crystal  symmetry  case  functional  result
MoW<sub>2</sub>O<sub>9</sub>  Cmmm  biaxially strained by +2.4% in the (001) plane  PET-OMat-S (machine-learned potential)  strain energy E<sub>s</sub> 22.69 meV/atom; ⟨σ<sub>∥</sub>⟩ (tension positive) 9.322 GPa
ZnS  P6<sub>3</sub>mc  biaxially strained by -1.6% in the (0001) plane  PET-MAD-S 1.6+D3(BJ) (machine-learned potential)  strain energy E<sub>s</sub> 4.983 meV/atom; ⟨σ<sub>∥</sub>⟩ (tension positive) -2.638 GPa
NiCo<sub>2</sub>Fe  C2/m  -1.5% strain applied along the [010] axis  EAM (force field)  strain energy E<sub>s</sub> 1.333 meV/atom; applied uniaxial stress (σ > 0 for tension) -2.809 GPa
cassiterite (SnO<sub>2</sub>)  -  -0.75% strain applied along the [100] axis  r²SCAN  strain energy E<sub>s</sub> 0.341 meV/atom; applied uniaxial stress (σ > 0 for tension) -1.004 GPa
Al<sub>2</sub>GaPAs<sub>2</sub>  P3m1  +0.5% strain applied along the [0001] axis  GFN1-xTB (tight binding)  strain energy E<sub>s</sub> 0.185 meV/atom; applied uniaxial stress (σ > 0 for tension) 0.506 GPa
ordered Hf<sub>0.25</sub>Ti<sub>0.25</sub>Zr<sub>0.5</sub>O<sub>2</sub>  I-42m  +2.25% (001) biaxial strain, out-of-plane dimension fixed  r²SCAN  strain energy E<sub>s</sub> 19.47 meV/atom; ⟨σ<sub>∥</sub>⟩ (tension positive) 12.01 GPa
GeSi<sub>2</sub>O<sub>6</sub>  C222  biaxially strained by +1.5% in the (001) plane  GGA-PBEsol  strain energy E<sub>s</sub> 2.182 meV/atom; ⟨σ<sub>∥</sub>⟩ (tension positive) 1.745 GPa
ordered Ge<sub>0.125</sub>Si<sub>0.875</sub>  Amm2  biaxially strained by -1% in the (100) plane  GFN1-xTB (tight binding)  strain energy E<sub>s</sub> 2.346 meV/atom; ⟨σ<sub>∥</sub>⟩ (tension positive) -1.698 GPa